First-principles data

- InGa5Te4S2 (Cm): HSE06+D3(BJ) calculated maximum bandgap in the neighbourhood of the Fermi energy 1.442 eV, calculated occupied-unoccupied gap 1.442 eV
- AlAg₂PtMo₁₂ (P2/m, no. 10), neutral antisite Mo on the Ag sublattice (Mo(Ag)) (site 2 of 2), 32 atoms per supercell: r²SCAN average nearest-neighbor outward relaxation at the defect site -0.015 Å, largest host-atom relaxation distance 0.029 Å
- TiZr₂GeO₈ (Cmmm, no. 65), (010) face, film 10.0 angstroms in thickness: r²SCAN conduction band minimum below the vacuum level 5.77 eV
- CuCoS2 (P21/m): LDA volume 15.1 Å^3/atom
- PtSn₃S₈ (R-3m, no. 166), neutral antisite Sn on the S sublattice (Sn(S)) (next to 1 Pt and 2 Sn), 24 atoms per supercell: r2SCAN50 calculated maximum bandgap in the neighbourhood of the Fermi energy 2.005 eV, calculated occupied-unoccupied gap 2.005 eV
- ZnCuRhLa (R3m, no. 160), (11-20) face, film 4.3 angstroms in thickness: r²SCAN γ_surf 1.25 J m⁻²
- TaLuO₄ (P2/c, no. 13): LDA (remark: doubtful: the result may owe much to the strain of another method's geometry) calculated maximum bandgap in the neighbourhood of the Fermi energy 4.252 eV, calculated occupied-unoccupied gap 4.252 eV
- Ti3VC2N2 (Cm), neutral B interstitial, 32-atom cell, from the pure elements: AM05 (remark: doubtful: it includes the strain energy of another functional's geometry) energy of formation 1.49 eV
- In₂TiZr₃Hf₂ (Fmmm, no. 69): BEEF-vdW E_f -0.14 eV atom⁻¹
- PdPt₄Zr (Cmcm, no. 63): TASK electronic DOS in a window of about ±0.4 eV centered on the Fermi energy 0.545 states/eV per atom
- Al₂GaAs₃ (Cmc2₁, no. 36), neutral Ga vacancy (V(Ga)), vs. pure elements, 72 atoms/cell: BEEF-vdW (remark: doubtful: it includes the strain energy of another functional's geometry) energy of formation 3.35 eV
- AlMnF₅ (Cmcm, no. 63), Ga replacing Al (Ga(Al)), 1 in every 6 substituted: r2SCAN+rVV10 ΔE_sub 3.96 eV
- Co3NiCu3 (Imm2): r²SCAN polycrystalline longitudinal sound velocity 5.647 km s⁻¹, isotropic aggregate V_S 2.903 km s⁻¹, θ_D from the mean sound velocity 434.8 K
- Co₃CsO₆ (C2/m, no. 12), (010) face, film 8.4 angstroms in thickness: PBEsol γ_surf 1.09 J m⁻²
- HfS2 (R-3m), sheet, 1 layer: rVV10 cleavage energy E_cl 0.35 J m⁻²
- CaHfS3 (Pnma): GW (G0W0 from r2SCAN) calculated lowest direct bandgap 2.524 eV